First-principles data

formula, symmetry, system, functional, remark, result
HfSSe (Se-Hf-S upward) stacked on GaSe in the AbbA BcA configuration, -, "sites lettered from the bottom, anions in capitals, strained to a common lattice", optB86b-vdW, not checked against measurements; sensitive to the choice of valence shells, interlayer distance between facing atomic planes 3.137 Å
rutile (TiO2), -, "nickel substitutional on titanium (Ni_Ti), charge +1, spin 1/2, about C1 symmetry, nucleus: Ti with 6 O at 1.82 to 2.24 Å, 2.24 Å from the atom with the most spin", r2SCAN on HSE06 geometries, hardly checked against measurements for such a metal; this charge is never the stable one; the ground state is unsure; in a test radical the isotropic part was over 25% off the all-electron value, "isotropic HFCC of titanium-47 2.59 MHz; axial component of the ⁴⁷Ti hyperfine tensor, (A∥ − a_iso)/2 -0.12 MHz"
a-InGaZnO4, -, "O atom (bonded to 1 In, 1 Ga and 1 Zn; 3.81 Å from the defect) at an O vacancy with one H 2.7 Å away (charge -1; as H on metal; the missing O was bonded to 1 In and 3 Zn; the metals nearest to the vacant site are In at 1.4 Å, Zn at 2.2 Å, Zn at 2.4 Å, Zn at 3.0 Å and In at 3.2 Å)", r2SCAN, "not checked against measurements; a learned potential made the glass; metals trap two of the electrons, and in HSE06 such forms are almost never as stable as charge +1; includes a lasting rearrangement of the glass; without the cell's charged background, about 0.2 eV higher per unit of positive charge; with the core hole its sign may differ", "O 1s binding energy shift in the initial-state approximation, relative to the O mean in the pristine film -0.29 eV; defect-induced initial-state shift in the O 1s binding energy of the same atom -0.35 eV"
"rutile GeO2:Nb (P42/mnm) with Nb_Ge on 4.17% of Ge sites, 1.5×10²¹ cm⁻³", -, "periodic array of neutral dopants, at the undoped r2SCAN lattice, no spin-orbit coupling", r2SCAN, not checked against measurements, "rms electron–impurity matrix element times supercell volume at momentum transfer 0.73 Å⁻¹, 1.54 eV from the band edge 26 eV Å³"
amorphous GaZnO_x (Ga/Zn = 1/5), -, "Zn atom (bonded to 4 O; 3.76 Å from the defect) at an O vacancy (charge +2; the missing O was bonded to 1 Ga and 2 Zn; nearest metals Ga at 1.8 Å, Zn at 2.1 Å, Zn at 2.5 Å, Zn at 3.2 Å and Zn at 3.6 Å)", HSE06 on r2SCAN geometries, such values missed their lab check; a learned potential made the glass, ⁶⁷Zn NMR quadrupolar coupling parameter C_Q 28.8 MHz
the second intermediate in the aqueous cleavage of the Ti-O bond of Ti(OH)F2-OTi(OH)3 (a cluster model of TiO2) by HF with H3O⁺, -, "3 further explicit waters, etchant at 1 mol/L, its parts already together, a path on which the metal first binds the new group; at this point: with the bond whole and a new group other than water on the metal", B3LYP-D4/C-PCM, -, Ti–O distance to the leaving group 2.053 Å
"HfO2:Sc (Pca2₁, 6.25% cation-site substitution, 1.56% of O sites vacant for charge balance)", -, "(001) film at -1% biaxial strain, one quasi-random Hf30Sc2O63 cell, uniform polarization reversal through the tetragonal structure", r2SCAN, not checked against measurements, "energy of the switched state referenced to the as-built state, dopants staying on the same sites 6.1 meV per formula unit; c-axis spontaneous polarization, half the polarization change on switching 51.7 μC cm⁻²"
S-doped (20-21)[1-210] symmetric tilt GB in hcp Ru, -, one solute atom per 0.72 nm², r2SCAN, only its sign was checked against measurements; the host has moments that may be an artifact, "ΔW_sep per solute atom (Rice-Wang), solute at the most stable site of either fracture surface, negative for embrittlement -3.53 eV; areal change in separation energy caused by the solute, for the most favorable site on either fracture surface -0.79 J/m^2"
one adsorbed P atom on the bare (10-10) surface of AlN, -, -, transition-state theory on rev-vdW-DF2 with r2SCAN+rVV10's prefactor, the same calculation in r2SCAN+rVV10 missed its lab check on barriers, "surface-diffusion hop rate per path, lowest-barrier direction, 25 °C 5.8e-08 s⁻¹; surface-diffusion hop rate per path, lowest-barrier direction, 100 °C 0.00063 s⁻¹; surface-diffusion hop rate per path, lowest-barrier direction, 250 °C 25 s⁻¹; surface-diffusion hop rate per path, lowest-barrier direction, 400 °C 8900 s⁻¹"
HF2⁻-induced Si–Si cleavage of SiH(SiH3)2-SiH3 in water (cluster model for Si), -, "2 further explicit waters, etchant at 1 mol/L, an alternative to the lowest path found, associative path", LC-ωPBE-D3(BJ)/SMD//B3LYP-D4, this method missed its lab check, Gibbs free energy of activation ΔG‡ at 25 °C for the greatest climb from the reactants or any previously reached minimum 124.1 kJ/mol
near-interface C_O plus H in an a-SiO2/a-InGaZnO4 stack, -, 1.2 Å into the amorphous SiO2 from interface 1, r2SCAN, one site in one model; the passivant doesn't stay bonded at the defect; this method missed its lab check, "O–H bond length in charge state +5 0.998 Å; ν̃_harm(O-H), charge state +5 3080 cm^-1; anharmonic O–H stretching frequency, charge state +5 2705 cm^-1; harmonic O-D stretch wavenumber at charge state +5 2242 cm^-1; anharmonic ν(O-D), q = +5 2048 cm^-1"
reaction RuF5* → RuF4* + F* on Ru/Si-terminated CsCl-type RuSi(110) precovered with 6.2 Cl per nm², -, 0.97 nm² cell, harmonic transition-state theory on optB88-vdW//rev-vdW-DF2, "the same calculation in rev-vdW-DF2 missed its lab check on clean surfaces' barriers; the surface itself rearranges; an adsorbed state may be short-lived; the saddle has no imaginary mode on a rigid slab; the search may have missed a lower arrangement of the layer; may be too fast, as any rise to the separated fragments isn't counted", log10 of the forward rate coefficient in s⁻¹ at 200 °C 12.2; log10 of the forward rate coefficient in s⁻¹ at 300 °C 12.2; log10 of the forward rate coefficient in s⁻¹ at 400 °C 12.3
polar orthorhombic HfO2, #29, "scandium–nitrogen complex (Sc_Hf–N_O), charge +3, spin 1/2, on the O site with 3 Hf at a mean 2.10 Å, about C1 symmetry, nucleus: Hf with 7 O at 2.08 to 2.30 Å, 3.05 Å from the atom with the most spin", HSE06, the electron may be partly the host's own, spin-up minus spin-down electron count in the atom's Voronoi cell 0.009 electrons; s contribution to the site's PAW-sphere spin magnetisation 0.001 electrons; integrated p spin density inside the atomic PAW sphere 0.002 electrons; d-projected spin magnetization within the atom's PAW sphere 0.005 electrons
(0001) surface of β-Si3N4 terminated by NH2 (6.0 nm⁻²) and NH (6.0 nm⁻²), -, "etch step (*N)2(*NH)Si(OCH3) + HF(g) + H2O(g) → (*N)2(*NH)SiF + CH3OH(g) + H2O(g) (HF replacing OCH3, with H2O as the proton's relay), 1.50 nm² cell", rev-vdW-DF2//r2SCAN+rVV10, not checked against measurements; a proton is already shared or passed in the adsorbed state, "E_coads (both molecules before reaction, negative when bound) -1.40 eV"
gas-phase abstraction Rh(EtCp)(chd) + Br → Rh(cyclo[C(CHCH3)CHCHCHCH])(chd) + HBr, -, "chd: 1,3-cyclohexadiene", r2SCAN-D4//ωB97X-D3(BJ), the same calculation in ωB97M-V missed its lab check on activation energies; the saddle lies below the separated products, enthalpy barrier at 298 K with respect to the free reactants on the doublet potential energy surface -62.4 kJ/mol
clean Ge(001)-2×1, -, "reaction P (second layer) + Ge (top layer) → P (top layer) + Ge (second layer) (direct exchange between the top two layers; the two bonded atoms swap places directly, with no adatom or vacancy to help), 2.56 nm² cell", RPBE//r2SCAN+rVV10, not checked against measurements; the reference surface relaxed to a lower form, "energy change of the reaction -0.04 eV; reaction energy to the product, at the best site found -0.08 eV"
reaction Rh(acac)(CO)2* → Rh(acac)(CO)* + CO* on Rh(211) precovered with 1.7 acac per nm², -, "1.78 nm² cell, acac: acetylacetonate", harmonic transition-state theory on RPBE//rev-vdW-DF2, "may be too fast, as any rise to the separated fragments isn't counted", log10 of the forward rate coefficient in s⁻¹ at 200 °C -1.2; log10 of the forward rate coefficient in s⁻¹ at 300 °C 1.1; log10 of the forward rate coefficient in s⁻¹ at 400 °C 2.8
interstitial O2 molecule in 2:1:2 amorphous In-Ga-Zn oxide (ratio In:Ga:Zn), -, "at a site beside a void where it rests at charge 0 as a triplet O2 molecule, with O bonded to no metal, and O bonded to no metal, Fermi level at the conduction band minimum, against O2 gas", DD-PBE0, "a learned potential made the glass; not checked against measurements, and a related check on crystals missed; without dispersion; one site in one model", "E_form, charge state -1 0.54 eV; E_form, charge state -2 -0.87 eV"
amorphous In-Zn oxide (In:Zn = 5:1), -, "Zn atom (neighbours O at 1.94, 2.04, 2.11 and 2.43 Å; H at 1.75 Å; nearest metal In at 3.07 Å; 1.75 Å from the defect) at an O vacancy with one H 3.4 Å away (charge -1; as H on metal; the missing O was bonded to 3 In and 1 Zn; the metals nearest to the vacant site are In at 1.7 Å, In at 2.0 Å, In at 2.4 Å, In at 2.5 Å and Zn at 3.7 Å)", r2SCAN ΔSCF, "not checked against measurements; a learned potential made the glass; the structure isn't a minimum in HSE06; it may ionize in a larger cell; metals trap two of the electrons, and in HSE06 such forms are almost never as stable as charge +1; without the cell's charged background, about 0.2 eV higher per unit of positive charge", ΔE_B(Zn 2p) with respect to the pristine-film Zn average 0.51 eV
unpassivated (10-10) face of wurtzite ZnO, -, "ordered monolayer of the thiol C11H25NS (R-SH → RS* + H*, R = 11-aminoundecyl, H* on a surface anion), 2.98 molecules per nm², 1 per cell", optB88-vdW on rev-vdW-DF2 geometries, not checked against measurements, reaction energy per molecule relative to the uncoated surface and gas-phase molecules (negative = favorable) -3.28 eV
zincblende GaAs, #216, "vacancy–selenium complex (v_As–Se_As), net spin 0 μB at charge 0 and 1 μB at charge -1", HISS, one charge is never the lowest (negative U); the same atoms are lower as another defect; it has rearranged away from the named sites; this method missed its lab check, acceptor level (0/-1) above E_v 0.90 eV; acceptor level (0/-1) below E_c 0.81 eV
O-site F dopant in amorphous InGaZnO (In/Ga/Zn = 5/1/3), -, "at an O site originally bonded to Zn at 1.90 Å, Zn at 2.10 Å, In at 2.11 Å, In at 2.15 Å", HSE06, a learned potential made the glass; not checked against measurements; one site in one model, "Fermi level, counted upwards from the conduction band minimum, at which the ion takes two electrons and parts into a neutral O vacancy and a distant ion (charge +1) 0.80 eV"
HfH2(CH3O)2 + H2 → HfH3(CH3O) + CH3OH protolysis transition state in the gas phase, -, singlet path, ωB97X-D3(BJ), -, absolute value of the imaginary frequency 1116 cm^-1; hafnium–hydrogen interatomic distance for the additional bond joining the reactants 2.11 Å; Hf–H Mayer BO (additional inter-reactant bond) 0.20; net Hirshfeld charge on the first reactant moiety 0.03 e
the reaction SiH4* + Br* → SiH3* + HBr* on Mo/Si-terminated tetragonal MoSi2(110), -, -, rev-vdW-DF2, this method missed its lab check; the top lies below the separated reactants or products, reaction barrier referenced to the separately adsorbed reactants 1.23 eV